Simulation summary

compound	space group	theory	calculated electronic band gap [eV]
ordered Ge<sub>0.125</sub>Si<sub>0.875</sub>	P6<sub>3</sub>mc, hexagonal	r²SCAN	0.43
GaHf<sub>3</sub>N<sub>2</sub>	P6<sub>3</sub>/mmc, hexagonal	r²SCAN	0.00